Calculated properties

Q: What does r2SCAN+rVV10 give for the reaction NH2* → NH* + H* (decomposition of an adsorbed fragment; the group's H moves to a surface Si atom that is two bonds from its site, and its N atom bonds to a surface Si atom that is bonded to its site) at the two atoms of one dimer (Si-NH2 and Si-H) on otherwise clean Si(001)-2×1 (2.36 nm² cell) (remark: its electronic state is in doubt)?
A: The ΔE$_{ZPE}$ of activation is -0.18 eV.

Q: What does rev-vdW-DF2 give for the reaction Rh(CH2CHCHCH2)(Cp)* + O* → Rh(CH2CHCHCH)(Cp)* + OH* on Rh(111) precovered with 10.2 O per nm² (A = 1.57 nm²) (remark: this method missed its lab check on clean surfaces' barriers; only an estimate, as no saddle converged; the clean surface's cell may differ in width; it binds differently on the clean surface)?
A: The transition-state destabilization relative to the clean surface, both energies referenced to the gas (positive = less stable) is 2.23 eV.